Simulation summary

(100) SrTe2 surface (space group #140), film thickness 6.9 Å | HSE06 | average distance from each atom to its closest neighbor: 2.971 angstrom | slab thickness between the outermost nuclei: 5.773 angstrom | minimum distance between any two atoms: 2.776 angstrom
SrTa4O11 (space group P6322) | DD-r2SCANH | theoretical maximum gap around the Fermi energy: 5.806 eV | theoretical gap between the highest occupied and lowest unoccupied levels: 5.806 eV
LaRhPF (space group #129) | r2SCAN | atomic volume: 16.9 A^3/atom
(010) TaW3Mo4 surface (space group #71), film thickness 6.7 Å | r2SCAN | theoretical bandgap: 0.00 eV